[TASK] complex of one oxygen vacancy and added NH near the boundary between an amorphous SiO₂ film and the underlying amorphous InGaZnO₄ (atomistic model 2), depth in a-InGaZnO₄ = 1.3 Å, relative to interface 2 (remark: one site in one model; the glass itself may hold the carrier; includes a wider rearrangement of the stack; its depth differs with its charge; the same calculation in HSE06 missed its lab check): +2/0 CTL referenced to the VBM of amorphous InGaZnO₄ = 0.38 eV
[transition-state theory on optB88-vdW//r²SCAN+rVV10] bare Ru(0001), reaction HfCpCl3 → Hf(C5H5)Cl2* + Cl* (HfCpCl3 = trichloro(cyclopentadienyl)hafnium) at a full inhibitor layer of acetylacetone (enol) (bound by Hacac → C5H7O2* + ½ H2; 2.5 per nm²), 1.57 nm² cell, gas at 10 Pa (remark: not checked against measurements; from a constrained structure, not a true saddle; the inhibitors move aside, over an unknown barrier; the product can fall back, so it assumes a further step that takes 1 s; the top may be a constrained point on the way into the layer; with estimated vibrations): lg(r_net / s⁻¹) per site, competing pathways excluded, T = 150 °C = -10.8, lg(r_net / s⁻¹) per site, competing pathways excluded, T = 250 °C = -11.5, lg(r_net / s⁻¹) per site, competing pathways excluded, T = 350 °C = -12.0
[r²SCAN ΔSCF on HSE06 geometries] amorphous Al₂O₃ with an amorphous ZrO₂ overlayer, O atom (bonded to 3 Al at 1.77 to 1.80 Å; 4.7 Å from the defect's centre; 3.4 Å into the amorphous Al2O3 from the interface) at an O vacancy (charge 0; 5.2 Å into the amorphous Al2O3 from the interface) in a stack (remark: atoms' shifts narrowly missed their lab check; one small model of the interface): XPS binding-energy shift of O 1s from the same atom's defect-free value = -0.10 eV
[r2SCAN] hydrogen interstitial (H_i) in a-In-Sn-Zn-O with In:Sn:Zn = 3:1:2, q = -1, O–H group with O–Zn = 2.13 Å, O–In = 2.22, 2.34 Å, H···O = 2.69 Å to the next O (remark: a learned potential made the glass; this method's wavenumbers just missed their lab check): harmonic vibrational frequency of the O-H stretch = 3507 1/cm, d_O-H = 0.973 Å, Bader atomic charge of H = 0.50 e
[r²SCAN+rVV10] wurtzite Al₀.₇₅Sc₀.₂₅N containing 4.17 at.% yttrium relative to total cations, unstressed single-domain crystal, disorder represented by a single Al₃₄Sc₁₂Y₂N₄₈ quasirandom cell (remark: not checked against measurements): piezoelectric coefficient e33 = 2.24 C/m2, piezoelectric coefficient e31 = -0.72 C/m2, piezoelectric coefficient e15 = -0.30 C/m2, thin-film piezoelectric stress constant e31,f (clamped) = -1.92 C/m2
[ωB97M(2)//PBE0-D3(BJ)] gas-phase reaction CH3C(CH2)NH2 → CH3C(CH2)NH + H: enthalpy of reaction at 298 K = 375.7 kJ/mol
[DD-r²SCAN] Cu2O [Pn-3m], Mg on Cu's site, in its lowest form at each charge (remark: not checked against measurements): (0/+) donor level above the valence band = 1.34 eV, ∂(ε(+1/0) − E_VBM)/∂P = 10 meV/GPa, pressure coefficient of the depth of the (+1/0) charge transition level below the conduction band edge = 11 meV/GPa
[optB88-vdW//rev-vdW-DF2] CH₃CH(CH₃)NC(CH₃)N adsorbate on Cu(111) (remark: the same calculation in rev-vdW-DF2 missed its lab check): formation energy relative to CH₄(g), NH₃(g) and H₂(g) = 4.36 eV
[PBEsol] TiO₂ (rutile), (101)-oriented film under +2% biaxial strain, space group P1 (remark: not checked against measurements): energy cost of straining the stress-free cell = 24.5 meV per formula unit, ⟨σ_∥⟩ (tension positive) = 5.9 GPa
[RPBE//rev-vdW-DF2] AlH₃(N(CH₃)₃) adsorbed on Al/Sc-terminated Al₃Sc(111) (remark: the same calculation in rev-vdW-DF2 missed its lab check on binding energies; some starts fell apart, so it may be short-lived): free energy of adsorption with harmonic vibrational contributions at 200 °C and 10 Pa = 0.60 eV, free energy of adsorption with harmonic vibrational contributions at 300 °C and 10 Pa = 0.86 eV, free energy of adsorption with harmonic vibrational contributions at 400 °C and 10 Pa = 1.12 eV
[DD-RSH-CAM] zinc blende cadmium monosulfide [F4̄3m], Er_Cd (remark: a further charge may be stable; this method missed its lab check): most positive stable charge state = 1 e, lower limit of the stable charge states = 0.00 e
[PBEsol ΔSCF on r²SCAN+rVV10 geometries] ZrO₂(1̄11) (monoclinic, hydroxylated, bridging OH at 4.5 nm⁻²), N atom (in C6H18N3Zr; bonded to 2 C and Zr) of the adsorbed product of the step O-H* + Zr(NMe2)4 → O-Zr(NMe2)3* + HNMe2, surface coverage 0.75 nm⁻² (remark: its lab check passed, but had no case like this; the product may have lower forms): N 1s core ionization energy (relative to the vacuum level of the surface with no adsorbate, calibrated using one experimental peak) = 402.47 eV